{"formula": "sublimation Er2(OtBu)2(C5H5)4(s) → Er2(OtBu)2(C5H5)4(g)", "case": "molecular crystal, SG P21/c, 2 f.u./primitive cell", "xc": "PBE0-D4//rev-vdW-DF2", "remark": "the same calculation in rev-vdW-DF2 missed its lab check on differences between like compounds", "static sublimation energy without vibrational contributions [kJ/mol]": 142.0, "sublimation enthalpy ΔH_sub at 298 K [kJ/mol]": 137.9, "DFT-D4 dispersion term in the electronic sublimation energy [kJ/mol]": 155.5}